DFT results

Calculations on a neutral O vacancy (next to 1 Fe) in K2TiFeO6 in P4mm (40-atom cell) with r2SCAN yield a mean outward shift of the defect site's first shell of neighbours of 0.877 Å and a largest shift of a host atom of 0.877 Å.
Calculations on the neutral Ca vacancy (site 2 of 3) in MgCa5 in P-6m2, No. 187 (24-atom cell) with r2SCAN yield a mean outward shift of the defect site's first shell of neighbours of -0.123 Å and a largest shift of a host atom of 1.084 Å.
Calculations on neutral antisite As on the Al sublattice in Al2InAs2Sb in I-4m2, No. 119 (54-atom cell) with r2SCAN yield a mean outward shift of the defect site's first shell of neighbours of 0.110 Å and a largest shift of a host atom of 0.228 Å.
With r2SCAN, we obtain for the neutral Te vacancy (site 2 of 3) in Ti5Te8 in C2/m, No. 12 (26-atom cell) a mean outward shift of the defect site's first shell of neighbours of 0.429 Å and a largest shift of a host atom of 0.507 Å.
Calculations on neutral antisite Ce on the Ni sublattice in Al3Ni2Ce in P6/mmm, No. 191 (36-atom cell) with r2SCAN yield a mean outward shift of the defect site's first shell of neighbours of 0.243 Å and a largest shift of a host atom of 0.255 Å.
Calculations on a neutral Sn vacancy (site 4 of 4) in SrY2Sn9 in P4/mmm (24-atom cell) with r2SCAN yield a mean outward shift of the defect site's first shell of neighbours of -0.013 Å and a largest shift of a host atom of 0.253 Å.
Calculations on the neutral As vacancy (site 2 of 2) in In4PAs3 in R-3m, No. 166 (32-atom cell) with r2SCAN yield a mean outward shift of the defect site's first shell of neighbours of 0.157 Å and a largest shift of a host atom of 0.158 Å.
Calculations on the neutral Sb vacancy in La5Ge2Sb in Fmmm, No. 69 (32-atom cell) with r2SCAN yield a mean outward shift of the defect site's first shell of neighbours of -0.010 Å and a largest shift of a host atom of 0.821 Å.
With r2SCAN, we obtain for a neutral P vacancy (site 5 of 5) in InGa6P5As2 in R3m (42-atom cell) a mean outward shift of the defect site's first shell of neighbours of -0.151 Å and a largest shift of a host atom of 0.357 Å.
With r2SCAN, we obtain for the neutral Cu vacancy in Cu3Ba4O6Se in Im-3m, No. 229 (28-atom cell) a mean outward shift of the defect site's first shell of neighbours of 0.166 Å and a largest shift of a host atom of 0.166 Å.
With HSE06, we obtain for a neutral Cl vacancy in NaSnF2Cl in P21/m (30-atom cell) a mean outward shift of the defect site's first shell of neighbours of -0.004 Å and a largest shift of a host atom of 0.779 Å.
Calculations on the neutral Sc vacancy in ScTeS in Cmcm, No. 63 (36-atom cell) with r2SCAN yield a mean outward shift of the defect site's first shell of neighbours of 0.127 Å and a largest shift of a host atom of 0.165 Å.
Calculations on neutral antisite S on the Ag sublattice in AgYS2 in P3m1, No. 156 (36-atom cell) with r2SCAN (remark: doubtful: a label or description may not fit the structure that was computed) yield a mean outward shift of the defect site's first shell of neighbours of -0.140 Å and a largest shift of a host atom of 1.152 Å.
Calculations on the neutral Hf vacancy (site 1 of 3) in Ru6ZrHf5 in Cmmm, No. 65 (36-atom cell) with r2SCAN yield a mean outward shift of the defect site's first shell of neighbours of 0.063 Å and a largest shift of a host atom of 0.152 Å.
Calculations on the neutral Pd vacancy (site 2 of 4) in Pd9Cr2Sb in P4/mmm, No. 123 (24-atom cell) with r2SCAN yield a mean outward shift of the defect site's first shell of neighbours of -0.036 Å and a largest shift of a host atom of 0.071 Å.
Calculations on the neutral Ge vacancy (site 2 of 3) in Ni3PtSr2Ge4 in P-4m2, No. 115 (30-atom cell) with r2SCAN yield a mean outward shift of the defect site's first shell of neighbours of 0.098 Å and a largest shift of a host atom of 0.164 Å.
With r2SCAN+D3(BJ), we obtain for the neutral S vacancy (site 2 of 4) in Al3Ga5Se4S4 in P3m1, No. 156 (48-atom cell) a mean outward shift of the defect site's first shell of neighbours of -0.255 Å and a largest shift of a host atom of 0.255 Å.
With r2SCAN, we obtain for neutral antisite Se on the Bi sublattice in BiNiSe in P2_13, No. 198 (24-atom cell) a mean outward shift of the defect site's first shell of neighbours of -0.166 Å and a largest shift of a host atom of 0.194 Å.
With PBEsol, we obtain for the neutral Fe vacancy in FeNb2B2 in P4/mbm, No. 127 (30-atom cell) a mean outward shift of the defect site's first shell of neighbours of 0.077 Å and a largest shift of a host atom of 0.079 Å.
With r2SCAN+rVV10, we obtain for a neutral Mo vacancy (site 2 of 3) in WMo3SSe7 in Pm (24-atom cell) a mean outward shift of the defect site's first shell of neighbours of 0.025 Å and a largest shift of a host atom of 0.467 Å.
With r2SCAN, we obtain for the neutral N vacancy (site 2 of 4) in AlIn3N4 in Pmn2_1, No. 31 (32-atom cell) (remark: doubtful: the result may have an error that comes from the set-up or the analysis) a mean outward shift of the defect site's first shell of neighbours of 0.156 Å.
With r2SCAN, we obtain for a neutral Ir-on-Mo antisite in MoIr2Co in I4/mmm (32-atom cell) a mean outward shift of the defect site's first shell of neighbours of -0.001 Å and a largest shift of a host atom of 0.016 Å.
With r2SCAN, we obtain for the neutral Ge vacancy (next to 2 Co and 2 Ru) in RuCo3La2Ge4 in P-4m2, No. 115 (30-atom cell) a mean outward shift of the defect site's first shell of neighbours of -0.312 Å and a largest shift of a host atom of 0.733 Å.
With r2SCAN, we obtain for the neutral S vacancy (site 4 of 4) in Ga3In3S8 in Imm2, No. 44 (28-atom cell) a mean outward shift of the defect site's first shell of neighbours of -0.390 Å and a largest shift of a host atom of 0.723 Å.
With HSE06, we obtain for the neutral O vacancy in CoNaK2N6O12 in Fm-3, No. 202 (44-atom cell) a mean outward shift of the defect site's first shell of neighbours of -0.153 Å and a largest shift of a host atom of 0.305 Å.
With r2SCAN, we obtain for neutral antisite Nb on the Zr sublattice (site 2 of 2) in NbTi3Zr2N6 in P3m1, No. 156 (48-atom cell) a mean outward shift of the defect site's first shell of neighbours of -0.006 Å.
Calculations on neutral antisite Ag on the Y sublattice (site 2 of 2) in AgPd12Y3 in P4/mmm, No. 123 (32-atom cell) with r2SCAN yield a mean outward shift of the defect site's first shell of neighbours of -0.035 Å and a largest shift of a host atom of 0.077 Å.
Calculations on the neutral Mo vacancy in FeMoV6 in P4/mmm, No. 123 (32-atom cell) with r2SCAN yield a mean outward shift of the defect site's first shell of neighbours of -0.112 Å and a largest shift of a host atom of 0.112 Å.
With r2SCAN, we obtain for the neutral As vacancy (site 3 of 4) in Ga3In3P2As4 in P1, No. 1 (24-atom cell) a mean outward shift of the defect site's first shell of neighbours of -0.197 Å and a largest shift of a host atom of 0.665 Å.
Calculations on a neutral Nb vacancy in Ti2NbPd in P4/mmm (32-atom cell) with r2SCAN yield a mean outward shift of the defect site's first shell of neighbours of -0.109 Å and a largest shift of a host atom of 0.109 Å.
With r2SCAN, we obtain for the neutral Ir vacancy (11-fold site) in In2Ir3Zr2 in R-3m, No. 166 (28-atom cell) a mean outward shift of the defect site's first shell of neighbours of -0.026 Å and a largest shift of a host atom of 0.113 Å.
Calculations on the neutral Co vacancy in CuNi2Co in P4/mmm, No. 123 (32-atom cell) with r2SCAN yield a mean outward shift of the defect site's first shell of neighbours of -0.036 Å and a largest shift of a host atom of 0.041 Å.